Computed values

Calculations on monoclinic ordered Cs₀.₅Rb₀.₅Ag₃Te₂ (C2/m, #12) (-1.6% uniaxial deformation along [001]) with DFT (PBEsol) yield a volume of 35.6 Å³ per atom. With PET-OMat-S (machine-learned potential), we obtain for monoclinic Fe₂Pt₂V (C2/m, #12) (-2% uniaxial deformation along [010]) an energy difference ΔE with respect to the unstrained lattice of 1.410 meV/atom and a uniaxial tensile stress (negative in compression) of -1.582 GPa.